At the r2SCAN level, Na4Zn (space group I4/mmm) shows a volume per atom of 31.1 Å^3/atom.
According to HSE06, rhombohedral RuFrCl6 (space group R-3, rhombohedral) (remark: not the ground state) has a volume per atom of 32.2 Å^3/atom.